| Crystal | Space group | Method | Result |
|---|---|---|---|
| U2Np3TaN6 | C2/m | r²SCAN | U atomic magnetic moment μ(U) -0.72 μ_B; Ta atomic magnetic moment μ(Ta) -0.06 μ_B |
| Ba₂CmRuO₆ | #225 | r²SCAN | Cm magnetic moment 6.15 μ_B; Ru atomic magnetic moment μ(Ru) -1.51 μ_B; O atomic magnetic moment μ(O) -0.10 μ_B |
| Cu₂RhSr₈ | #12 | r2SCAN+rVV10 | Rh atomic magnetic moment μ(Rh) 0.04 μ_B |
| LaCeCu2Ge2 | P-3m1 | r²SCAN | Ce atomic magnetic moment μ(Ce) 0.97 μ_B |
| Cl₁₈EuNb₆ | #148 | r2SCAN+rVV10 | Nb atomic magnetic moment μ(Nb) 0.03 μ_B |
| Ru₂ZnZr | #123 | r²SCAN | Zr atomic magnetic moment μ(Zr) -0.05 μ_B; Ru atomic magnetic moment μ(Ru) 0.31 μ_B |
| BiCrO₅Zn | #14 | r2SCAN+U | Cr atomic magnetic moment μ(Cr) 0.80 μ_B |
| FeP2O7 | P21/c | r2SCAN+U | Fe atomic magnetic moment μ(Fe) 4.09 μ_B |
| MnHf4(PO4)6 | R-3 | r2SCAN+U | Mn atomic magnetic moment μ(Mn) 4.41 μ_B |
| CdO₆PuRb₂ | #225 | r²SCAN | Pu atomic magnetic moment μ(Pu) 1.16 μ_B; O atomic magnetic moment μ(O) 0.09 μ_B |
| AlCoMnV | #99 | r²SCAN | V atomic magnetic moment μ(V) 0.26 μ_B; Mn atomic magnetic moment μ(Mn) -0.73 μ_B; Co atomic magnetic moment μ(Co) 0.79 μ_B |
| AlCuMnNi | #216 | r²SCAN | Mn atomic magnetic moment μ(Mn) 3.67 μ_B; Ni atomic magnetic moment μ(Ni) 0.40 μ_B; Cu atomic magnetic moment μ(Cu) 0.06 μ_B; Al atomic magnetic moment μ(Al) -0.06 μ_B |